Calculated properties

## germanium (space group Fd-3m, cubic), interstitial germanium atom at a 30° Shockley partial dislocation, Burgers vector 1/6⟨112⟩, line along ⟨110⟩, glide plane (111), core structure: glide set, with its core atoms paired along the line, one defect per 16.1 Å of line
r2SCAN meta-GGA results
remark: this method missed its lab check in Si
binding energy to the dislocation in charge state 0 (positive = attractive): 1.69 eV

## silicon carbide (space group F-43m, cubic), P substituting for Si at an undissociated screw dislocation, Burgers vector 1/2⟨110⟩, line along ⟨110⟩, core structure: glide set, reconstructed with a double period, one defect per 12.3 Å of line
HSE06 on r²SCAN geometries results
remark: the same calculation in r2SCAN missed its lab check in Si
dislocation binding energy for a Fermi level 0.49 eV above the valence band maximum, positive if attractive: 0.49 eV
dislocation binding energy for a Fermi level 2.23 eV above the valence band maximum, positive if attractive: 0.49 eV

## molybdenum (space group Im-3m, cubic), platinum replacing molybdenum at the pure screw (1/2)⟨111⟩ dislocation, slip vector 1/2⟨111⟩, line sense along ⟨111⟩, one defect per 8.1 Å of dislocation length
RPBE on PBEsol geometries results
remark: the same calculation in r2SCAN missed its lab check in other metals
defect–dislocation binding energy, positive for attraction: 1.01 eV

## GaAs (space group F-43m), interstitial Zn at the Ga core of the 90° Shockley partial, Burgers vector 1/6⟨112⟩, line along ⟨110⟩, glide plane (111), core structure: glide set, with the double-period reconstruction, one defect per 16.0 Å of line
HSE06 on r²SCAN geometries results
remark: the same calculation in r2SCAN missed its lab check in Si
binding energy to the dislocation in charge state 0 (positive = attractive): 1.38 eV

## Cu (space group Fm-3m), Sc on Cu's site at the 1/2⟨110⟩ edge dislocation, Burgers vector 1/2⟨110⟩, line along ⟨112⟩, glide plane (111), one defect per 8.7 Å of line
RPBE on PBEsol geometries results
remark: the same calculation in r2SCAN missed its lab check
defect–dislocation binding energy, positive for attraction: 0.43 eV

## Si (space group Fd-3m), B on Si's site at the perfect 60° dislocation, Burgers vector 1/2⟨110⟩, line along ⟨110⟩, glide plane (111), core structure: glide set, with a 5/7 ring and its core atoms paired along the line, one defect per 15.4 Å of line
HSE06 on r²SCAN geometries results
remark: the same calculation in r2SCAN missed its lab check
binding energy to the dislocation in charge state -1 (positive = attractive): 0.56 eV

## tungsten (space group Im-3m, cubic), phosphorus replacing tungsten at the pure screw (1/2)⟨111⟩ dislocation, slip vector 1/2⟨111⟩, line sense along ⟨111⟩, one defect per 8.2 Å of dislocation length
r²SCAN on PBEsol geometries results
remark: this method missed its lab check
defect–dislocation binding energy, positive for attraction: 1.33 eV

## ruthenium (space group P63/mmc, hexagonal), V_Ru at the 1/3⟨11-20⟩(0001) edge dislocation, Burgers vector b = 1/3⟨11-20⟩, dislocation line ∥ ⟨1-100⟩, glide plane (0001), defect spacing along the line 9.3 Å
RPBE on PBEsol geometries results
remark: the same calculation in r2SCAN missed its lab check in other metals
defect–dislocation binding energy, positive for attraction: 1.88 eV

## GaN (space group P63mc), interstitial F at the threading edge (a-type) dislocation, Burgers vector 1/3⟨11-20⟩, line along [0001], glide plane (1-100), core structure: 5/7 ring, one defect per 10.4 Å of line
HSE06 on r²SCAN geometries results
remark: the same calculation in r2SCAN missed its lab check in Si
binding energy of the defect to the dislocation, positive for attraction, Fermi level 51% of the way from VBM to CBM, charge state +1 at the core vs -1 in the bulk: 4.31 eV

## Rh (space group Fm-3m), Re on Rh's site at the 1/2⟨110⟩ 60° dislocation, Burgers vector 1/2⟨110⟩, line along ⟨110⟩, glide plane (111), one defect per 8.0 Å of line
GGA-PBEsol results
remark: the same calculation in r2SCAN missed its lab check in other metals
defect–dislocation binding energy, positive for attraction: 0.16 eV

## aluminum (space group Fm-3m, cubic), Y_Al at the 60° 1/2⟨110⟩ dislocation, dislocation with b = 1/2⟨110⟩ lying along ⟨110⟩ in the (111) slip plane, defect–image distance 8.5 Å along the line
GGA-PBEsol results
remark: the same calculation in r2SCAN missed its lab check
defect–dislocation binding energy, positive for attraction: 0.70 eV